Calculated properties

C4N4PtTl2 (No. 14) was studied in DFT-r2SCAN, where its average volume of thallium atoms by Bader partitioning equals 30.8 Å³, its average volume of platinum atoms by Bader partitioning equals 19.7 Å³, its average volume of carbon atoms by Bader partitioning equals 11.5 Å³ and its average volume of nitrogen atoms by Bader partitioning equals 21.3 Å³.
Within r2SCAN+rVV10, C6H6CuN5 (No. 59) is found to have an average volume of copper atoms by Bader partitioning of 12.5 Å³, an average volume of carbon atoms by Bader partitioning of 9.6 Å³, an average volume of nitrogen atoms by Bader partitioning of 19.5 Å³ and an average volume of hydrogen atoms by Bader partitioning of 6.1 Å³.
BaIn3Sr2 (No. 123) was studied in DFT-r2SCAN, where its average volume of barium atoms by Bader partitioning equals 30.9 Å³, its average volume of strontium atoms by Bader partitioning equals 22.0 Å³ and its average volume of indium atoms by Bader partitioning equals 45.2 Å³.
H8Li5Mn (No. 65) was studied in DFT-r2SCAN, where its average volume of lithium atoms by Bader partitioning equals 3.5 Å³, its average volume of manganese atoms by Bader partitioning equals 11.2 Å³ and its average volume of hydrogen atoms by Bader partitioning equals 11.8 Å³.
rutile F2Zn (No. 136) was studied in DFT-r2SCAN, where its average volume of zinc atoms by Bader partitioning equals 8.6 Å³ and its average volume of fluorine atoms by Bader partitioning equals 13.0 Å³.
Within DFT-r2SCAN, ZrTi2Ni9 (R-3m) is found to have an average volume of zirconium atoms by Bader partitioning of 11.7 Å³, an average volume of titanium atoms by Bader partitioning of 9.1 Å³ and an average volume of nickel atoms by Bader partitioning of 12.5 Å³.
AuHf2Ru (No. 123) was studied in DFT-r2SCAN, where its average volume of hafnium atoms by Bader partitioning equals 13.7 Å³, its average volume of ruthenium atoms by Bader partitioning equals 21.6 Å³ and its average volume of gold atoms by Bader partitioning equals 23.8 Å³.
Within r2SCAN+rVV10, CeTe6Tl3Y2 (No. 12) is found to have an average volume of thallium atoms by Bader partitioning of 32.2 Å³, an average volume of cerium atoms by Bader partitioning of 22.8 Å³, an average volume of yttrium atoms by Bader partitioning of 16.7 Å³ and an average volume of tellurium atoms by Bader partitioning of 44.5 Å³.